DFT results

According to r2SCAN meta-GGA, a (11-20)-oriented surface of AlGe2MgY (P3m1, No. 156) (4.2 Å film) has an electron affinity of 3.46 eV.

According to DFT-LDA, a (10-10)-oriented surface of Cd3SSe2 (P63mc, No. 186) (3.7 Å film) has an electron affinity of 4.12 eV.

At the HSE06 hybrid DFT level, a (010)-oriented surface of ordered Ga0.6Al0.4P0.4Sb0.6 (Cm, No. 8) (4.1 Å film) shows an electron affinity of 3.46 eV.

According to N12, a (100)-oriented surface of La3NOS2 (C2/m, No. 12) (7.8 Å film) has an electron affinity of 2.34 eV.

At the DFT (PBEsol) level, the (100) surface of KPdH (Cmcm) (10.9 Å film) shows an electron affinity of 2.41 eV.

According to DFT (PBEsol), a (100)-oriented surface of Cl2F2Fr2Hg (I4/mmm, No. 139) (12.4 Å film) has an electron affinity of 3.39 eV.

According to r2SCAN+rVV10, a (11-20)-oriented surface of HfN2Zn (P3m1, No. 156) (4.8 Å film) has an electron affinity of 2.39 eV.

According to MS1, a (100)-oriented surface of Se3Sn (P21/m, No. 11) (16.8 Å film) has an electron affinity of 4.43 eV.

At the r2SCAN+D3(BJ)-ATM level, the (111) surface of Ca2RuH6 (Fm-3m) (4.1 Å film) shows an electron affinity of 0.86 eV.

According to r2SCAN meta-GGA, a sheet of SnI2 (C2/m) (1 layer) has an electron affinity of 3.64 eV.

According to r2SCAN meta-GGA, a (100)-oriented surface of ordered HgSn0.5Si0.5As2 (I-4, No. 82) (12.0 Å film) has an electron affinity of 4.31 eV.

At the TASK level, the (11-20) surface of KRhSe2 (R-3m) (9.6 Å film) shows an electron affinity of 2.85 eV.

At the HSE06 hybrid DFT level, a (010)-oriented surface of CaO5TeZn (C2/c, No. 15) (9.2 Å film) shows an electron affinity of 3.75 eV.

At the r2SCAN+D3(BJ) level, a (010)-oriented surface of AgBiSe3Sr (P21/m, No. 11) (8.4 Å film) shows an electron affinity of 3.76 eV.

At the mTASK level, an atomically thin sheet of magnesium metagermanate (P21/m, No. 11) (2 layers) shows an electron affinity of 2.36 eV.

According to HSE06 hybrid DFT, a (11-20)-oriented surface of PRbZn (P63/mmc, No. 194) (10.1 Å film) has an electron affinity of 2.10 eV.